Calculated properties

N vacancy near the interface of Si3N4 on the polar faces of Al0.25Ga0.75N, 1.5 Å into amorphous Si3N4 from interface 1 (metal-polar Al0.25Ga0.75N(0001)/Si3N4), site bonded to 1 Ga and 2 Si / TASK (remark: one site in one model; the defect moves or rebonds away from this site; not converged with the cell's size; the same calculation in HSE06 missed its lab check) / transition level above valence band of Al0.25Ga0.75N (+1/-1) 2.02 eV